1. ZB gallium arsenide, O<sub>As</sub>-As<sub>Ga</sub> complex, charge 0, spin 1/2, about C3v symmetry, nucleus: As with 3 Ga at 2.45 to 2.48 Å and 1 As at 2.49 Å, 2.49 Å from the atom with the most spin, mean of 3 alike: PBEsol on HSE06 geometries (remark: this charge is never the stable one; the cell is far too small for this state; the isotropic part lacks core polarization; in a test radical the isotropic part was over 25% off the all-electron value) A<sub>iso</sub>(⁷⁵As) 104 MHz, ⁷⁵As anisotropic HFCC (A∥ − A<sub>iso</sub>)/2 5.33 MHz